Simulation summary

Formula, Space group, System, Method, ε(0), expt.
HfTiO4, Pmc21, "+1.5% biaxial strain in the (100) plane, other dimensions held", GGA-PBEsol, 20.3, "unstrained HfTiO4 (Pbcn): static permittivity = 33.3 (ceramic, quenched (high) form)"